Q: What does DFT (r2SCAN) give for La2YSc in C2/m?
A: The elastic constant (C46) is 11.4 GPa.

Task: estimate the r2SCAN+U result for Ba<sub>2</sub>La<sub>2</sub>Mn<sub>4</sub>O<sub>11</sub> in Cmmm.
Answer: elastic constant (C44) 80.9 GPa, elastic constant (C55) 103 GPa and elastic constant (C66) 76.4 GPa

Task: estimate the r2SCAN+rVV10 result for InSbS3 in Pnma.
Answer: elastic constant (C11) 53.0 GPa, elastic constant (C12) 32.4 GPa, elastic constant (C13) 23.5 GPa, elastic constant (C22) 94.2 GPa, elastic constant (C23) 19.4 GPa and elastic constant (C33) 42.0 GPa

Q: What does DFT (r2SCAN) give for Ca2MgPt4Al3 in P-4m2?
A: The elastic constant (C11) is 131 GPa, the elastic constant (C12) is 82.5 GPa, the elastic constant (C13) is 101 GPa, the elastic constant (C33) is 151 GPa, the elastic constant (C44) is 39.5 GPa and the elastic constant (C66) is 34.8 GPa.

Task: estimate the DFT (r2SCAN) result for SrZn<sub>2</sub> in Imma.
Answer: elastic constant (C11) 83.3 GPa, elastic constant (C12) 17.8 GPa, elastic constant (C13) 35.4 GPa, elastic constant (C22) 71.8 GPa, elastic constant (C23) 25.6 GPa and elastic constant (C33) 50.8 GPa

Q: What does DFT (r2SCAN) give for V<sub>12</sub>P<sub>7</sub> in P-6?
A: The elastic constant (C11) is 343 GPa, the elastic constant (C12) is 144 GPa, the elastic constant (C13) is 146 GPa, the elastic constant (C33) is 343 GPa and the elastic constant (C44) is 143 GPa.

Task: estimate the DFT (r2SCAN) result for Y<sub>2</sub>CuAuO<sub>4</sub> in P-6m2.
Answer: elastic constant (C11) 185 GPa, elastic constant (C12) 68.1 GPa, elastic constant (C13) 95.3 GPa, elastic constant (C33) 288 GPa and elastic constant (C44) 9.9 GPa

Q: What does r2SCAN+rVV10 give for Ag<sub>2</sub>SnTe<sub>2</sub> in Pm?
A: The elastic constant (C46) is 0.4 GPa.